According to DFT (r2SCAN), InTe-I has a cell parameter a of 8.599 angstrom, a lattice parameter c of 7.208 angstrom, a density ρ of 6.041 g/cm³, an average nearest-neighbor distance of 3.024 angstrom, a shortest Te nearest-neighbour distance of 2.830 angstrom and a distance from tellurium to the furthest atom in its first coordination sphere of 2.830 angstrom. Experimentally, it has a = 8.437, c = 7.139 Å (TlSe type, tetragonal) and a density of 6.29 g/cm³ (298 K).